{"formula": "the gas-phase dissociative ionization e⁻ + MgCp(vinyl) → MgCp⁺ + C2H3 + 2 e⁻", "xc": "PBE0-D3(BJ)//ωB97X-D3(BJ)", "remark": "not checked against measurements", "thermochemical threshold energy at 0 K [eV]": 9.54}
{"formula": "ionizing collision of an electron with a free MoFCl5 molecule producing MoFCl4 + Cl⁺ + 2e", "xc": "CCSD(T)//ωB97X-D3(BJ)", "remark": "not checked against measurements; some of this molecule's thresholds have a large triples correction", "thermochemical threshold energy at 0 K [eV]": 14.23}
{"formula": "dissociative ionization of isolated Pt(OH)(2,4-pentanedionate) by electron impact, forming the Pt(OH)⁺ ion, a neutral 2,4-pentanedionate fragment and 2 electrons", "case": "acac: acetylacetonato", "xc": "PBE0-D3(BJ)//ωB97X-D3(BJ)", "remark": "not checked against measurements", "thermochemical threshold energy at 0 K [eV]": 12.61}
{"formula": "gas-phase dissociative ionization e⁻ + CrO2(OiPr)2 → CrO2(OiPr)⁺ (rearranged) + OiPr + 2 e⁻", "xc": "ωB97M-V//ωB97X-D3(BJ)", "remark": "not checked against measurements", "thermochemical threshold energy at 0 K [eV]": 11.13}
{"formula": "gas-phase dissociative ionization e⁻ + HfI(NMe2)2 → HfI(NMe2) + NMe2⁺ (rearranged) + 2 e⁻", "xc": "B2GP-PLYP-D3(BJ)//ωB97X-D3(BJ)", "remark": "not checked against measurements", "thermochemical threshold energy at 0 K [eV]": 9.74}
{"formula": "the gas-phase dissociative electron attachment e⁻ + Sc(OH)(OiPr)2 → Sc(OiPr)2⁻ + OH", "xc": "B2GP-PLYP-D3(BJ)//ωB97X-D3(BJ)", "remark": "not checked against measurements", "thermochemical threshold energy at 0 K [eV]": 4.78}
{"formula": "gas-phase dissociative ionization e⁻ + RhCp(CO)(thf) → RhCp(CO)⁺ + THF + 2 e⁻", "case": "thf: tetrahydrofuran", "xc": "r2SCAN-D4//ωB97X-D3(BJ)", "remark": "not checked against measurements", "thermochemical threshold energy at 0 K [eV]": 7.87}
{"formula": "gas-phase dissociative ionization e⁻ + CH2NMe2 → NMe2⁺ (rearranged) + CH2 + 2 e⁻", "case": "parent molecule: dimethylaminomethyl radical", "xc": "B2GP-PLYP-D3(BJ)//ωB97X-D3(BJ)", "remark": "not checked against measurements", "thermochemical threshold energy at 0 K [eV]": 9.81}